With r2SCAN+rVV10, we obtain for amorphous Ge36Se36Te28 (remark: a learned potential made the glass) a mass density (ρ) of 4.856 g/cm3, an elastic modulus (E) of 22.4 GPa, an average coordination number of 2.75, a mean bond distance of 2.506 angstrom and a formation energy per atom of -0.0924 eV/atom.

Calculations on amorphous Si0.69Ca0.31OxNy (N/(N+O) = 0.32) with r2SCAN+rVV10 (remark: a learned potential made the glass) yield a mass density (ρ) of 2.824 g/cm3, an elastic modulus (E) of 107 GPa, an average cation coordination number of 4.67, a mean bond distance of 1.986 angstrom and a formation energy per atom of -2.48 eV/atom.